Crystal	Case	Method	Remark	Thermodynamic energy threshold E_thr at 0 K [eV]
electron-capture-induced dissociation of vapor-phase Ag(CO) into CO and Ag⁻	-	ωB97M-V//ωB97X-D3(BJ)	not checked against measurements	-1.06
gas-phase dissociative electron attachment e⁻ + SeH(OtBu) → SeH + OtBu⁻	-	r2SCAN-D4//ωB97X-D3(BJ)	not checked against measurements	0.35
gas-phase dissociative electron attachment e⁻ + SnMe2Et → SnMeEt + CH3⁻	-	CCSD(T)//ωB97X-D3(BJ)	not checked against measurements	1.60
gas-phase dissociative electron attachment e⁻ + LaCl2(NMe2) → LaCl(NMe2) + Cl⁻	-	PBE0-D3(BJ)//ωB97X-D3(BJ)	not checked against measurements	1.78
gas-phase dissociative electron attachment e⁻ + AlH2(NHtBu) → AlH2⁻ + NHtBu	-	ωB97M-V//ωB97X-D3(BJ)	not checked against measurements	3.32
ionizing collision of an electron with a free TiCl3I molecule producing TiCl3 + I⁺ + 2e	-	r2SCAN-D4//ωB97X-D3(BJ)	not checked against measurements; includes a large, rough spin-orbit shift	13.07
SiF(NCO) + F⁻ channel of DEA to gaseous SiF2(NCO)	-	PBE0-D3(BJ)//ωB97X-D3(BJ)	not checked against measurements	1.44
gas-phase dissociative electron attachment e⁻ + TaCpCl4 → TaCl4 + Cp⁻	-	B2GP-PLYP-D3(BJ)//ωB97X-D3(BJ)	not checked against measurements	1.37
PtO + Cl⁻ channel of DEA to gaseous PtOCl	-	B2GP-PLYP-D3(BJ)//ωB97X-D3(BJ)	not checked against measurements; a ground state's spin is unsure	-0.46
the gas-phase dissociative electron attachment e⁻ + PbOCl → PbO⁻ + Cl	-	B2GP-PLYP-D3(BJ)//ωB97X-D3(BJ)	not checked against measurements	0.90
e + OsI4 → I + OsI3+ + 2e (dissociative ionization, gas phase)	-	r2SCAN-D4//ωB97X-D3(BJ)	not checked against measurements	10.05
electron-induced dipolar dissociation of gaseous IrF(CO)2 into F⁻ and Ir(CO)2⁺	-	PBE0-D3(BJ)//ωB97X-D3(BJ)	not checked against measurements; a ground state's spin is unsure	9.91
gas-phase dissociative electron attachment e⁻ + Si(O)MeF → SiOF⁻ + CH3	-	ωB97M-V//ωB97X-D3(BJ)	not checked against measurements	0.82
gas-phase dissociative ionization e⁻ + AgCl(PMe3) → AgCl + PMe3⁺ + 2 e⁻	-	B2GP-PLYP-D3(BJ)//ωB97X-D3(BJ)	not checked against measurements	9.69
e + GeCl2(CO) → Cl + GeCl(CO)+ + 2e (dissociative ionization, gas phase)	-	r2SCAN-D4//ωB97X-D3(BJ)	not checked against measurements	11.13
gas-phase dissociative ionization e⁻ + Si(NH2)(OMe) → Si(NH2) + OCH3⁺ (rearranged) + 2 e⁻	-	r2SCAN-D4//ωB97X-D3(BJ)	not checked against measurements	11.77
the gas-phase dissociative ionization e⁻ + Ge(SiMe3)Cl3 → GeCl3⁺ + SiMe3 + 2 e⁻	-	r2SCAN-D4//ωB97X-D3(BJ)	not checked against measurements	11.78
the gas-phase ion-pair formation e⁻ + AlH2(OiPr) → AlH(OiPr)⁺ + H⁻ + e⁻	-	B2GP-PLYP-D3(BJ)//ωB97X-D3(BJ)	not checked against measurements	9.62
gas-phase dissociative ionization e⁻ + IrCp(CO)(N2) → IrCp(N2) + CO⁺ + 2 e⁻	-	B2GP-PLYP-D3(BJ)//ωB97X-D3(BJ)	not checked against measurements	17.12
the gas-phase dissociative ionization e⁻ + TaCl3(NH2) → TaCl3 + NH2⁺ + 2 e⁻	-	B2GP-PLYP-D3(BJ)//ωB97X-D3(BJ)	not checked against measurements; a ground state's spin is unsure	15.19
gas-phase dissociative electron attachment e⁻ + nOctSH → CH3CH2CH2CH2CH2CH2CH2CH2S⁻ + H	parent molecule: 1-octanethiol	r2SCAN-D4//ωB97X-D3(BJ)	not checked against measurements	1.66
electron-attachment-induced fragmentation of vapor-phase CrF4 into CrF3⁻ and neutral F	-	PBE0-D3(BJ)//ωB97X-D3(BJ)	not checked against measurements	1.41
gas-phase dissociative electron attachment e⁻ + Ir(dmae) → Ir + dmae⁻	dmae: 2-dimethylaminoethoxo	B2GP-PLYP-D3(BJ)//ωB97X-D3(BJ)	not checked against measurements	1.83
e + IrBr(CO)3 → Br + Ir(CO)3+ + 2e (dissociative ionization, gas phase)	-	ωB97M-V//ωB97X-D3(BJ)	not checked against measurements	11.02